Task: estimate the LDA result for NbV3Fe4Sb4 in P-43m (remark: doubtful: it includes the strain energy of another functional's geometry).
Answer: energy of mixing from NbFeSb and VFeSb in the F-43m structure 11.48 meV/atom